[r²SCAN] Gd3YMo6O24 in No. 1 (remark: the magnetic order is undecided): largest atomic moment = 6.89 μB, magnetisation = 0.53 T, lead of parallel spins over the best other order = 0.0 meV per magnetic atom